Q: What does r2SCAN meta-GGA give for a self-trapped hole (STH) in Cd2ZnS3 (Imm2, orthorhombic) (remark: no self-trapped carrier was found)?
A: The self-trapping energy E_ST is 0.00 eV.

Q: What does HSE06 hybrid DFT give for the (001) surface of Sr2ScSbO6 (P21/c) (ending in Sr2O2 over 2 O, from the bulk band edges)?
A: The CBM depth below vacuum is -0.55 eV.

Task: estimate the r2SCAN with HSE06 band edges result for a H_i center in pyrochlore thulium titanate (remark: further charges may be stable).
Answer: zero-phonon line for hole capture in charge state -1 2.86 eV and reorganization energy for hole capture by the q = -1 defect 2.47 eV

Task: estimate the r2SCAN+rVV10 with HSE06 band edges result for a Li_Cd center in CsCdAsSe3 (P2_1/c, monoclinic) (remark: further charges may be stable).
Answer: ε(0/1-) − E_v 0.59 eV and E_c − ε(0/1-) 2.24 eV